Simulation summary

Calculations on AlScLa<sub>2</sub>O<sub>6</sub> in No. 123 (at 4.5 GPa) with SevenNet-0 (machine-learned potential) yield a mean atomic volume of 12 Å3/atom.

With DFT-LDA, we obtain for LaYO<sub>3</sub> (lanthanum yttrium oxide) in No. 167 a mean atomic volume of 15 Å3/atom.

Calculations on TlO4Cl in F-43m with DFT (PBE) yield an electron band mass of 0.79 m₀.

With r2SCAN meta-GGA, we obtain for Ni4SiGe3 in Pm (-2% biaxial strain in the (001) plane) a longest Ni–X distance (X = first-shell neighbor) of 2.880 Å and an out-of-plane strain normal to (001) of 2.167 %.

Calculations on MgPbZnS3 in P3m1 with PET-MAD-S 1.6 (machine-learned potential) yield a mean atomic volume of 20 Å3/atom.

Calculations on In<sub>5</sub>Te<sub>3</sub>S<sub>2</sub> in No. 139 (-4.5% uniaxial strain along [100]) with PET-MAD-S 1.6 (machine-learned potential) yield a mean atomic volume of 27 Å3/atom.

Calculations on ReMoSe<sub>4</sub> in No. 187 with vdW-DF-cx yield a DOS near E<sub>F</sub> (about ±0.2 eV) of 0.548 states/eV per atom.

With SevenNet-l3i5 (machine-learned potential), we obtain for K<sub>2</sub>Ge<sub>2</sub>CS in No. 156 a lowest optical-branch frequency at the BZ center (negative for an imaginary mode) of 48.78 cm^-1.

Calculations on Cu<sub>2</sub>CaO<sub>2</sub> in No. 141 (+0.75% shear strain between [110] and [001]) with DFT (PBE) (remark: doubtful: the cell may not be fully relaxed) yield a strain energy E<sub>s</sub> of 0.033 meV atom⁻¹ and a shear stress σ<sub>s</sub> of 0.148 GPa.

Calculations on SrHfO3 in R3m (at 10 GPa) with RPBE yield a mean atomic volume of 14 Å3/atom.

Calculations on Ni<sub>3</sub>RuGeSi<sub>3</sub> in No. 6 with DFT (PBEsol) yield a formation energy from the elements of -0.5 eV atom⁻¹.

Calculations on NbTaS<sub>8</sub> in No. 89 (+1.2% shear strain between [100] and [001]) with r2SCAN meta-GGA yield a DOS near E<sub>F</sub> (about ±0.2 eV) of 0.235 states/eV per atom, a strain energy E<sub>s</sub> of 0.370 meV atom⁻¹ and a shear stress σ<sub>s</sub> of 0.526 GPa.